Computed values

DFT (PBEsol) predicts that H4 Li4 Sn1 (space group I4/m, No. 87) (at the lattice parameters of Li4VH4) (remark: doubtful) has a nearest-neighbor distance averaged over all atoms of 1.886 Å.

DFT (PBEsol) predicts that a two-dimensional crystal of S2 Se1 Te1 Ti2 (at the lattice parameters of Zr2S2SeTe) has an E_vac − E_VBM of 5.2 eV.